Computed values

According to B3LYP-D4/C-PCM with 12 explicit outer waters, Co(C₃H₆NO₃)(H₂O)₄⁺ (aq) (octahedral, quartet, ligand bound by 1 amine N and 1 carboxyl O, protonated at alcohol O; ligand, in any protonation state: L-serinate) has an average distance from cobalt to the coordinated carboxyl oxygen of 2.116 Å, a d_av(Co–N_amine) of 2.143 Å, an average Co–OH₂ bond length of 2.145 Å, a no. of H-bonds donated to outer H₂O of 8 and a number of solute–outer water hydrogen bonds with the solute as acceptor of 6.
At the B2GP-PLYP-D3(BJ)//ωB97X-D3(BJ) level, gaseous CH2ClBr (name: bromochloromethane) shows a vertical ionization energy of 10.75 eV and an adiabatic ionization potential of 10.44 eV.
At the ωB97M(2)//PBE0-D3(BJ) level, the gas-phase reaction PH2(tBu) + H2O → PH2(OH) + isobutane (remark: not checked against measurements) shows an enthalpy of reaction at 298 K of -4.7 kJ mol⁻¹.
At the r²SCAN+rVV10 level, AlN (wurtzite), Zn content 8.33% and Zr content 8.33% of cation sites ((0001) film at -2% biaxial strain, one quasi-random Al40Zn4Zr4N48 cell, single domain) (remark: not checked against measurements) shows an e33 of 1.39 C/m2, an e31 of -0.78 C/m2, an e15 of -0.49 C/m2 and a piezoelectric stress constant e31,f of a clamped thin film of -1.24 C/m2.
At the HSE06 on r²SCAN geometries level, an O atom (bonded to 1 In, 1 Ga and 1 Zn at 1.85 to 2.23 Å) in amorphous mixed oxide of indium, gallium and zinc in the atomic proportions 2:1:1 (defect-free, quenched sample 5) (remark: such values missed their lab check; a learned potential made the glass) shows a ¹⁷O quadrupole coupling C_Q (eQV_zz/h) of 3.71 MHz.
According to rev-vdW-DF2, the band of the rock of CH3 bonded to Si (the highest in wavenumber of 3 such; 2 modes per cell) at the reacting site after the step O-H* + SiMe3Cl → O-SiMe2Cl* + CH4 on amorphous SiO₂ with a surface OH density of 4.1 nm⁻² (1.5 nm² cell) (remark: not checked against measurements; one small patch, and a learned potential made the glass; the product may have lower forms) has a per-cell infrared absorption intensity for light polarized normal to the surface of 36 km/mol.
At the RPBE level, Ti on Al's site in Al3Nb (I4/mmm) (the 4d Al site, D022 structure) (remark: not checked against measurements) shows a formation energy above that of the most favorable Ti site, at the Al-rich extreme where the formation energy of a native defect falls to zero of 3.30 eV, a formation energy above that of the most favorable Ti site, at the Nb-rich extreme where the formation energy of a native defect falls to zero of 0.38 eV and a formation energy relative to the most stable Ti site, at the midpoint of the chemical potential range of 1.39 eV.
According to r²SCAN+rVV10, antipolar orthorhombic (Pbca) Hf0.5Zr0.5O2 with Si on 6.25% of the cation sites (clamped to the polar phase's (001) plane at +2% biaxial strain, in its own lowest orientation, one quasi-random Hf15Zr15Si2O64 cell) has a mean Si charge state from Bader partitioning, positive for electron loss of 3.27 e, a mean Hf charge state from Bader partitioning, positive for electron loss of 2.73 e, a mean Zr charge state from Bader partitioning, positive for electron loss of 2.69 e and a mean O charge state from Bader partitioning, positive for electron loss of -1.37 e.